Calculated properties

- cubic perovskite RbMgF₃ (Pm-3m): DFT (r2SCAN) density 4.167 g/cm³, avg. NN distance rNN 2.193 Å, a 4.051 Å, average distance from the Mg site to its 6 nearest neighbors 2.025 Å
- KBaP (F-43m), (110) plane strained biaxially by -2.4%: hybrid DFT (HSE06) density 3.189 g/cm³, avg. NN distance rNN 3.239 Å, min. Ba–1NN distance 3.236 Å, first-shell Ba bond distance (max.) 3.314 Å, lattice strain perpendicular to the (110) planes 2.100 %
- Co (Pm-3n): DFT (r2SCAN) density 8.960 g/cm³, avg. NN distance rNN 2.284 Å, a 4.437 Å, mean distance between the Co site and its first-shell neighbors 2.557 Å; vs measured: Co (α, hcp, P63/mmc): density = 8.9 g/cm³ (293 K)
- CsSnI₂Br perovskite (P4/mmm): DFT (r2SCAN) density 4.274 g/cm³, avg. NN distance rNN 3.265 Å, a 6.265 Å, lattice parameter c 5.794 Å, shortest interatomic distance involving Sn 2.897 Å